[DFT (r2SCAN)] Na16WMo7O32 (space group P-43m), interstitial Na: binding energy of one added Na atom = -1.97 eV, voltage for one added Na atom = -1.97 V, volume that one added Na atom takes up = 21.0 Å³, change of the cell's net moment with one Na atom added = 1 μB, voltage at which the first Na enters = -1.97 V